Simulation summary

Compound & System & Theory & Remark & Energy of the transition state relative to the gas-phase reactant [eV] \\
\hline
dissociation step *(CH3)2NNH2 → *N(CH3)2 + *NH2 on Br/Mo(110) with 5.3 Br atoms per nm² already on the surface & surface cell area 1.12 nm² & r2SCAN+rVV10//rev-vdW-DF2 & the same calculation in rev-vdW-DF2 missed its lab check on clean surfaces' barriers; the layer rearranges into a higher form than its reference, and a lower one may exist; any barrier to entering the layer is left out & -0.73 \\